{"compound": "MnGaAl3", "space_group": "Imma", "system": "+0.75% biaxial strain in the (001) plane", "method": "optPBE-vdW", "net spin moment [Bohr magnetons per atom]": 0.11}
{"compound": "CoAg2CuIn2", "space_group": "P3m1", "method": "LDA", "net spin moment [Bohr magnetons per atom]": 0.17}